Computed values

[DFT-HSE06] Nb3W (R-3m), (0001) surface, 4.6 Å film: theoretical band gap E_g = 0.00 eV
[DFT (LDA)] Co4Cu (R-3m): theoretical band gap E_g = 0.00 eV
[WC] RuB (ruthenium monoboride) (P63/mmc), (10-10) surface plane, 12.3 Å slab: theoretical band gap E_g = 0.00 eV
[r²SCAN+SOC] Y3Cu4Si2 (C2/m), (001) surface plane, 23.0 Å slab: theoretical band gap E_g = 0.00 eV
[DFT-HSE06] KBiTe2 (R-3m): theoretical band gap E_g = 1.59 eV
[DFT-r2SCAN] Mg2LaAu4Zn (R-3m): theoretical band gap E_g = 0.00 eV
[HSE03] ZnMoF6 (C2/m), sheet, 1 layer: theoretical band gap E_g = 1.96 eV
[PBEsol+D3(BJ)] AgSCO3F3 (R-3), two-dimensional crystal, 2-layer slab: theoretical band gap E_g = 2.71 eV
[DFT-HSE06] Pt2CuZn (I4/mmm), (100) surface, 4.0 Å film: theoretical band gap E_g = 0.00 eV
[DFT-HSE06] ordered Ba0.25Sr0.75S (P4/mmm), (110) surface plane, 6.1 Å slab: theoretical band gap E_g = 3.51 eV
[optPBE-vdW] BiTeS (C2/m), (110) surface plane, 16.4 Å slab: theoretical band gap E_g = 0.00 eV
[HSEsol] hcp aluminum: theoretical band gap E_g = 0.00 eV; vs lab value: Al (phase not stated): band gap 0 eV (a metal, no gap)
[DFT-PBEsol] IrCu (Fddd): theoretical band gap E_g = 0.00 eV
[r²SCAN+SOC] UOS (uranium oxysulfide) (P4/nmm) (remark: doubtful): theoretical band gap E_g = 0.00 eV
[DFT-PBEsol] Ti5RhPd4 (P4/mmm): theoretical band gap E_g = 0.00 eV
[HISS] Ta2CrS5Se (Cm), two-dimensional crystal, 2-layer slab: theoretical band gap E_g = 0.00 eV
[rev-vdW-DF2] W3Se5Te (Cm): theoretical band gap E_g = 0.95 eV
[DFT-r2SCAN] Ca3VN3 (Cmcm), (001) surface, 5.0 Å film: theoretical band gap E_g = 1.11 eV
[DFT-PBEsol] TaV2W3 (P4/mmm): theoretical band gap E_g = 0.00 eV
[DFT-HSE06] PdNi4S8 (F-43m), (001) surface plane, 4.7 Å slab: theoretical band gap E_g = 0.55 eV
[N12] BaAuZnGa2 (I-4m2), (100) surface plane, 4.6 Å slab: theoretical band gap E_g = 0.00 eV
[DFT-HSE06] BaSrMgPd (R3m), (11-20) surface plane, 9.1 Å slab: theoretical band gap E_g = 0.00 eV
[DFT-HSE06] CuGaSTe (Cc): theoretical band gap E_g = 1.71 eV
[DFT-HSE06] Ti2Nb3Ru5, (100)-oriented film, around 13 Å thick, {211} surface in the parent cubic setting, substitutional Al on the outermost Ru sites: theoretical band gap E_g = 0.00 eV